[ωB97X-D3(BJ)] the transition state of the gas-phase protolysis CrO2Cl2 + HCOOH → CrO2(HCOO)Cl + HCl, singlet path: length of the breaking Cr–Cl bond = 2.67 angstrom, Cr–Cl Mayer BO (bond being broken) = 0.47, length of the breaking H–O bond = 1.35 angstrom, H–O Mayer BO (bond being broken) = 0.29, r(Cr–O) for the bond being formed = 1.90 angstrom, Mayer bond index for the forming Cr-O bond = 0.60